Calculated properties

Task: estimate the Boltzmann equation in r2SCAN+U result for Ca2CuO3 (Immm) (remark: without scattering by spins).
Answer: r2SCAN+U Boltzmann-transport phonon thermal conductivity anisotropy factor (highest/lowest direction) at T = 300 K 1.30, minimum over directions of the lattice thermal conductivity κl at 300 K from Boltzmann transport using r2SCAN with a Hubbard U correction 8.74 W m⁻¹ K⁻¹ and r2SCAN+U direction-averaged lattice thermal conductivity κL at 300 K 9.70 W m⁻¹ K⁻¹

Q: What does Boltzmann equation in r2SCAN+U give for Fe2Cu2Ge4O13 (P21/m) (remark: without scattering by spins)?
A: The r2SCAN+U Boltzmann-transport phonon thermal conductivity anisotropy factor (highest/lowest direction) at T = 300 K is 1.39, the r2SCAN+U phonon thermal conductivity at 300 K in the direction of poorest heat conduction is 2.85 W m⁻¹ K⁻¹ and the average lattice thermal conductivity at 300 K from the Boltzmann transport equation with r2SCAN+U is 3.24 W m⁻¹ K⁻¹.

Task: estimate the Boltzmann equation in r2SCAN+U result for Hf2MoO6 (P-1) (remark: without scattering by spins).
Answer: r2SCAN+U Boltzmann-transport phonon thermal conductivity anisotropy factor (highest/lowest direction) at T = 300 K 1.67, minimum over directions of the lattice thermal conductivity κl at 300 K from Boltzmann transport using r2SCAN with a Hubbard U correction 15.01 W m⁻¹ K⁻¹ and r2SCAN+U direction-averaged lattice thermal conductivity κL at 300 K 19.37 W m⁻¹ K⁻¹

Task: estimate the Boltzmann equation in r2SCAN+U result for CaNiC2O6 (R-3) (remark: without scattering by spins).
Answer: r2SCAN+U Boltzmann-transport phonon thermal conductivity anisotropy factor (highest/lowest direction) at T = 300 K 1.22, minimum over directions of the lattice thermal conductivity κl at 300 K from Boltzmann transport using r2SCAN with a Hubbard U correction 6.05 W m⁻¹ K⁻¹, average lattice thermal conductivity at 300 K from the Boltzmann transport equation with r2SCAN+U 6.91 W m⁻¹ K⁻¹ and r2SCAN+U direction-averaged lattice thermal conductivity κL for 20 nm grains at 300 K 3.39 W m⁻¹ K⁻¹

Task: estimate the Boltzmann equation in r2SCAN+U result for MoNa3O4 (Pmn21) (remark: without scattering by spins).
Answer: r2SCAN+U Boltzmann-transport phonon thermal conductivity anisotropy factor (highest/lowest direction) at T = 300 K 1.45, minimum over directions of the lattice thermal conductivity κl at 300 K from Boltzmann transport using r2SCAN with a Hubbard U correction 2.64 W m⁻¹ K⁻¹ and r2SCAN+U direction-averaged lattice thermal conductivity κL at 300 K 3.37 W m⁻¹ K⁻¹

Q: What does Boltzmann equation in r2SCAN+U give for Ti3Cr5Li4O16 (Cm) (remark: without scattering by spins)?
A: The r2SCAN+U Boltzmann-transport phonon thermal conductivity anisotropy factor (highest/lowest direction) at T = 300 K is 1.15, the minimum over directions of the lattice thermal conductivity κl at 300 K from Boltzmann transport using r2SCAN with a Hubbard U correction is 4.44 W m⁻¹ K⁻¹ and the r2SCAN+U direction-averaged lattice thermal conductivity κL at 300 K is 4.81 W m⁻¹ K⁻¹.

Task: estimate the Boltzmann equation in r2SCAN+U result for LaCrTeO6 (P-31c) (remark: without scattering by spins).
Answer: r2SCAN+U Boltzmann-transport phonon thermal conductivity anisotropy factor (highest/lowest direction) at T = 300 K 1.37, minimum over directions of the lattice thermal conductivity κl at 300 K from Boltzmann transport using r2SCAN with a Hubbard U correction 6.27 W m⁻¹ K⁻¹ and r2SCAN+U direction-averaged lattice thermal conductivity κL at 300 K 7.80 W m⁻¹ K⁻¹

Q: What does Boltzmann equation in r2SCAN+U give for orthorhombic CrGdO3 (remark: without scattering by spins)?
A: The r2SCAN+U Boltzmann-transport phonon thermal conductivity anisotropy factor (highest/lowest direction) at T = 300 K is 1.06, the minimum over directions of the lattice thermal conductivity κl at 300 K from Boltzmann transport using r2SCAN with a Hubbard U correction is 9.11 W m⁻¹ K⁻¹ and the r2SCAN+U direction-averaged lattice thermal conductivity κL at 300 K is 9.46 W m⁻¹ K⁻¹.

Task: estimate the Boltzmann equation in r2SCAN+U result for VO (Pmmn) (remark: without scattering by spins).
Answer: r2SCAN+U Boltzmann-transport phonon thermal conductivity anisotropy factor (highest/lowest direction) at T = 300 K 1.32, minimum over directions of the lattice thermal conductivity κl at 300 K from Boltzmann transport using r2SCAN with a Hubbard U correction 55.73 W m⁻¹ K⁻¹, average lattice thermal conductivity at 300 K from the Boltzmann transport equation with r2SCAN+U 63.88 W m⁻¹ K⁻¹ and r2SCAN+U direction-averaged lattice thermal conductivity κL for 20 nm grains at 300 K 16.1 W m⁻¹ K⁻¹

Q: What does Boltzmann equation in r2SCAN+U give for CrZnP2O7 (P-1) (remark: without scattering by spins)?
A: The r2SCAN+U Boltzmann-transport phonon thermal conductivity anisotropy factor (highest/lowest direction) at T = 300 K is 2.04, the minimum over directions of the lattice thermal conductivity κl at 300 K from Boltzmann transport using r2SCAN with a Hubbard U correction is 1.68 W m⁻¹ K⁻¹, the average lattice thermal conductivity at 300 K from the Boltzmann transport equation with r2SCAN+U is 2.76 W m⁻¹ K⁻¹ and the r2SCAN+U direction-averaged lattice thermal conductivity κL for 50 nm grains at 300 K is 2.1 W m⁻¹ K⁻¹.

Q: What does Boltzmann equation in r2SCAN+U give for WMoO4 (Cmmm) (remark: without scattering by spins)?
A: The r2SCAN+U Boltzmann-transport phonon thermal conductivity anisotropy factor (highest/lowest direction) at T = 300 K is 2.58, the minimum over directions of the lattice thermal conductivity κl at 300 K from Boltzmann transport using r2SCAN with a Hubbard U correction is 25.72 W m⁻¹ K⁻¹ and the average lattice thermal conductivity at 300 K from the Boltzmann transport equation with r2SCAN+U is 39.87 W m⁻¹ K⁻¹.

Q: What does Boltzmann equation in r2SCAN+U give for Ruddlesden-Popper Fe2Sr3O6 (remark: without scattering by spins)?
A: The r2SCAN+U Boltzmann-transport phonon thermal conductivity anisotropy factor (highest/lowest direction) at T = 300 K is 1.31, the minimum over directions of the lattice thermal conductivity κl at 300 K from Boltzmann transport using r2SCAN with a Hubbard U correction is 4.24 W m⁻¹ K⁻¹ and the r2SCAN+U direction-averaged lattice thermal conductivity κL at 300 K is 5.12 W m⁻¹ K⁻¹.

Q: What does Boltzmann equation in r2SCAN+U give for Ni2CdTeO6 (R3) (remark: without scattering by spins)?
A: The r2SCAN+U Boltzmann-transport phonon thermal conductivity anisotropy factor (highest/lowest direction) at T = 300 K is 1.09, the minimum over directions of the lattice thermal conductivity κl at 300 K from Boltzmann transport using r2SCAN with a Hubbard U correction is 6.07 W m⁻¹ K⁻¹ and the r2SCAN+U direction-averaged lattice thermal conductivity κL at 300 K is 6.45 W m⁻¹ K⁻¹.

Task: estimate the Boltzmann equation in r2SCAN+U result for TiFe2O5 (Cmcm) (remark: without scattering by spins).
Answer: r2SCAN+U Boltzmann-transport phonon thermal conductivity anisotropy factor (highest/lowest direction) at T = 300 K 1.39, minimum over directions of the lattice thermal conductivity κl at 300 K from Boltzmann transport using r2SCAN with a Hubbard U correction 8.13 W m⁻¹ K⁻¹, average lattice thermal conductivity at 300 K from the Boltzmann transport equation with r2SCAN+U 9.46 W m⁻¹ K⁻¹ and r2SCAN+U direction-averaged lattice thermal conductivity κL for 50 nm grains at 300 K 4.6 W m⁻¹ K⁻¹

Q: What does Boltzmann equation in r2SCAN+U give for Mo2La5O12 (C2) (remark: without scattering by spins)?
A: The r2SCAN+U Boltzmann-transport phonon thermal conductivity anisotropy factor (highest/lowest direction) at T = 300 K is 1.30, the minimum over directions of the lattice thermal conductivity κl at 300 K from Boltzmann transport using r2SCAN with a Hubbard U correction is 3.75 W m⁻¹ K⁻¹, the average lattice thermal conductivity at 300 K from the Boltzmann transport equation with r2SCAN+U is 4.23 W m⁻¹ K⁻¹ and the r2SCAN+U direction-averaged lattice thermal conductivity κL for 50 nm grains at 300 K is 2.4 W m⁻¹ K⁻¹.

Task: estimate the Boltzmann equation in r2SCAN+U result for PtFeSbO6 (P-31c) (remark: without scattering by spins).
Answer: r2SCAN+U Boltzmann-transport phonon thermal conductivity anisotropy factor (highest/lowest direction) at T = 300 K 1.53, minimum over directions of the lattice thermal conductivity κl at 300 K from Boltzmann transport using r2SCAN with a Hubbard U correction 10.10 W m⁻¹ K⁻¹ and r2SCAN+U direction-averaged lattice thermal conductivity κL at 300 K 13.6 W m⁻¹ K⁻¹